According to HSE06 ΔSCF on r2SCAN+rVV10 geometries, a surface Hf atom (bonded to 7 O; 1.5 Å below the adsorbate-free surface's top heavy atom) beside intact adsorbed SF6 on monoclinic HfO2(-111) hydroxylated to 2.3 bridged and 2.3 terminal OH groups/nm² (coverage = 0.76/nm2) (remark: its lab check passed, but had no case like this; its calibration, in a metal, may not carry over; less sure for a transition metal in a compound) has an E_B(Hf 4f7/2) (adsorbate-free surface E_vac = 0, calibrated to one experimental line) of 21.65 eV.